Calculated properties

TiBi (P63/mmc), started as P63/mmc by PBEsol → volume per atom 23 Å³/atom
Pu (Fddd), +1.2% biaxial strain in the (010) plane by MACE-MPA-0 (machine-learned potential) → lowest optical-branch frequency at the BZ center (negative for an imaginary mode) 128.0 cm⁻¹
LiTlO (Pmmn) by AFQMC → cohesive energy 3.506 eV per atom
Sr₄Cd₃Ga (Pmm2) by PET-MAD-S 1.6 (machine-learned potential) (remark: without LO-TO splitting) → top zone-centre optical mode 133 cm⁻¹
RbBaRhF₆ (F4̄3m) by PBEsol → lowest optical-branch frequency at the BZ center (negative for an imaginary mode) 24.71 cm⁻¹, average ε∞ 2.670, direction-averaged n(0) 1.634, birefringence (ne − no) 0.000
Ti4O5 (I4/m), +1% biaxial strain in the (100) plane by GFN1-xTB (tight binding) → volume per atom 10 Å³/atom
NaLaHf₂O₆ (P4/mmm) by MACE-MPA-0 (machine-learned potential) → G_VRH 79.46 GPa, isotropic Young's modulus in the Voigt–Reuss–Hill (VRH) scheme 206.8 GPa, stiffness matrix element C11 318.4 GPa, stiffness matrix element C12 79.97 GPa, stiffness matrix element C13 108.8 GPa, stiffness matrix element C33 331.4 GPa
CuSb₂Se₆ (C2/m) by r2SCAN+rVV10 → density of electronic states g(E) within roughly 0.2 eV on either side of the Fermi level 0.495 states/eV per atom